DFT results

tetragonal YSc2AlC in #123 by vdW-DF2 -> calculated energy band gap 0.00 eV